Calculated properties

1. rhombohedral Pt2Ag3(10-11) slab in R-3m, film thickness 4.8 Å: PBEsol surface energy σ 1.64 J/m^2